* Ba2LaFeO6 in Fm-3m, No. 225: MACE-MPA-0 (machine-learned potential) (remark: not the ground state) longitudinal sound speed in the polycrystalline material 5.171 km s⁻¹, transverse sound velocity vt of the polycrystalline aggregate 2.693 km s⁻¹, Debye temperature (elastic) 361.4 K
* RbCaCl3 in R3c, No. 161, neutral Ca on the Rb site, 40-atom cell, chemical potentials of the pure elements: optB88-vdW (remark: doubtful: it includes the strain energy of another functional's geometry) ΔEf 1.9 eV
* Y8As4PSe3 in R-3m, neutral O interstitial, 32-atom cell, from the pure elements: HSE06 (remark: doubtful: it includes the strain energy of another functional's geometry) ΔEf -3.0 eV
* Nb8Co in I4/mmm, No. 139: PET-OMat-S (machine-learned potential) formation enthalpy 0.0 eV per atom
* CdGa4P4S in Cm, No. 8, Ge substitutional on Ga (site 2 of 4), 1 out of 12: HSE06 calculated maximum gap around the Fermi energy 1.915 eV, calculated energy gap between occupied and unoccupied states 0.000 eV
* Ti6V2CN3 in Cm, No. 8, Zr substitutional on Ti (site 1 of 6), 1 out of 18: r2SCAN DOS within ~0.4 eV of EF 0.604 states/eV per atom
* zircon-type YbVO4(110) surface, thickness t = 7.4 Å: r2SCAN (remark: doubtful; 4f levels left out) ionization energy 7.9 eV
* orthorhombic PtSi(001) surface in Pnma, No. 62, thickness t = 5.9 Å: LDA calculated band gap 0.0 eV; vs lab value: bulk PtSi (B31, Pnma): band gap 0 eV (a metal, no gap)
* Sr2MgIn3Al4 in P-4m2, Ga substituting for Al (site 1 of 3), 1 in 16: r2SCAN unit-cell parameter a 4.605 Å, length of lattice vector c 11.83 Å, average of the 4 shortest interatomic distances from the doping site 2.795 Å, atomic volume change ΔΩ/Ω0 0.101 %
* L12 TiIr3 in Pm-3m, No. 221, Cr substitutional on Ti, 1 out of 8: optB88-vdW DOS within ~0.4 eV of EF 0.697 states/eV per atom
* Na2CS3 in C2/c, Zn substituting for Na, 1 in 12: PET-OMAD-S+D3(BJ) (machine-learned potential) substitution energy E_sub 1.5 eV
* LiAg3Cl4(100) surface in I-42m, No. 121, thickness t = 11.6 Å: PBEsol EA 5.2 eV